First-principles data

CoSi2(111) surface reaction Si3H8* → SiH3SiH2SiH2* + H* (Si-terminated slab, 16.1 at./nm² of preadsorbed Si), 1.12 nm² cell
functional: rev-vdW-DF2
remark: this method missed its lab check on clean surfaces' barriers; the clean surface's value is doubtful
ΔE_TS relative to the clean surface (gas-phase reference for both): 0.28 eV

a stack of monoclinic HfO2(001) between TaN(001) electrodes
functional: LAK
remark: one small model of the interface
net electron gain of the electrode per interface area, Bader partitioning: -1.49 per nm²